formula  space group  system  method  net magnetization [μ_B/atom]
C20H12N4NiS8  P-1  at 3 GPa  rVV10  0.01
iron telluride  No. 194  -  SCAN  1.35